| Compound | Symmetry | System | Theory | Remark | Result |
|---|---|---|---|---|---|
| the reaction Mo(CO)* → Mo* + CO* on Mo/N-terminated β-Mo2N(001) | - | - | RPBE//rev-vdW-DF2 | an earlier saddle may be higher | E<sub>a</sub> from the adsorbed reactant 0.40 eV |
| the gas-phase dissociative electron attachment e⁻ + FeF(CO)4 → Fe(CO)4⁻ + F | - | - | B2GP-PLYP-D3(BJ)//ωB97X-D3(BJ) | not checked against measurements; spin-contaminated | thermochemical onset at 0 K 1.69 eV |
| bare Mo(110) vs. a-SiO<sub>2</sub> (4.1 OH/nm²) | - | initial uptake of tetrakis(dimethylamido)molybdenum after the inhibitor aniline (100 Pa; a full layer wherever it stays), 10 Pa precursor partial pressure | transition-state theory on rev-vdW-DF2//r²SCAN+rVV10 (no better than guessing on published processes) | this method missed its lab check on sticking probabilities; first steps on ideal surfaces, not a film's selectivity; one patch of a glass that a learned potential made; the slab has a lower form; this approach missed its lab check on selectivity; uptake on SiO2 may be too high | log10[uptake rate on Mo(110) / uptake rate on SiO<sub>2</sub>] at 150 °C -22.5; log10[uptake rate on Mo(110) / uptake rate on SiO<sub>2</sub>] at 250 °C -20.0; log10[uptake rate on Mo(110) / uptake rate on SiO<sub>2</sub>] at 350 °C -18.2 |
| vacant O site near the interface of SiO<sub>2</sub> on the (001) surface of Si<sub>0.5</sub>Ge<sub>0.5</sub> strained to Si | - | layer: amorphous SiO<sub>2</sub>, distance from interface 2: 0.7 Å, bonded atoms: 2 Si | HSE06 hybrid DFT | one site in one model; one charge is only metastable; this method missed its lab check | (+2/0) charge transition level above the VBM of amorphous SiO<sub>2</sub> 3.40 eV; (+2/0) charge transition level below the CBM of amorphous SiO<sub>2</sub> 4.07 eV; E<sub>t</sub> − E<sub>v</sub> (+1/0), Si<sub>0.5</sub>Ge<sub>0.5</sub> -2.01 eV; trap depth below the Si<sub>0.5</sub>Ge<sub>0.5</sub> conduction band edge, +1/0 transition 2.75 eV; (+1/0) charge transition level above the VBM of amorphous SiO<sub>2</sub> 2.62 eV; (+1/0) charge transition level below the CBM of amorphous SiO<sub>2</sub> 4.86 eV |
| o-hafnium oxide | No. 29 | (C<sub>O</sub> + v<sub>O</sub>) complex, charge-state-specific ground-state geometry | HSE06 hybrid DFT | its two charges lie on unlike sites or axes; not checked against measurements | charge-state transition level (2−/4−) referenced to the VBM 5.60 eV |
| H/4H-SiC(0001) (1 ML, Si on-top sites) | - | band of the bend of SiH bonded to three C (10 modes per cell) at the reacting site before the step Si-H* + HfCl4 → Si-HfCl3* + HCl, computational cell 1.0 nm² in area | rev-vdW-DF2 | - | intensity-weighted band center in the harmonic approximation 754 1/cm |
| BN | F-43m | vacancy of N, in its lowest form at each charge | DD-r²SCAN | not checked against measurements | relaxation volume in charge state 0 -1.2 Å^3; minimum dE_f/dε over defect orientations for biaxial tensile strain in the (001) plane, charge state 0 -30 meV/%; largest (most positive or least negative) strain derivative of the formation energy among defect orientations, (001) biaxial tension, q = 0 208 meV/%; strain derivative of the defect formation energy for uniaxial stress along [110] (tensile strain positive), charge state 0, minimum over defect orientations -15 meV/%; maximum ∂E<sub>form</sub>/∂ε over orientations, uniaxial tension along [110] with lateral relaxation, charge state 0 105 meV/% |
| Si(100)-p(2×2) (clean, buckled dimers) | - | surface Si atom (bonded to 3 Si, and to S of the adsorbate; 0.5 Å below the adsorbate-free surface's top heavy atom) beside intact adsorbed H2S, surface concentration Γ = 0.85 nm⁻² | PBEsol ΔSCF on r²SCAN+rVV10 geometries | its lab check passed, but had no case like this; at best metastable, as a reacted form is lower | Si 2p3/2 XPS peak position on a binding-energy scale zeroed at the adsorbate-free surface's vacuum level and calibrated with one measured line 104.99 eV; binding energy offset of the silicon 2p3/2 photoemission peak from the substrate's own peak 0.65 eV |